DFT results

* Ir(111) with a quarter monolayer of O adsorbed at fcc hollows in a (2×2) pattern, S atom (bonded to 3 Ir of the surface) of adsorbed atomic S, coverage 0.98 per nm²: r2SCAN+rVV10 d_min(S_ads–Ir_surf) 2.28 angstrom, d_max(S–Ir) to the surface 2.30 angstrom, Δz above the uppermost heavy atom of the adsorbate-free surface 0.5 angstrom